DFT results

Within r²SCAN+rVV10, a Sn atom (in Cl3Sn; bonded to 3 Cl, and to Si of the surface) of reacted SnCl4 (split into Cl3Sn (on Si) and Cl (on Si)) on (2×1)-reconstructed Si(100) surface with each dimer atom capped by one H (at a coverage of 0.85/nm²) (remark: other products may be lower) is found to have a shortest Sn–Cl bond length of 2.33 Å, a largest bonded Sn–Cl distance of 2.34 Å, a tin–silicon bond distance to the surface of 2.58 Å and a vertical position with respect to the top non-H surface atom prior to adsorption of 2.4 Å.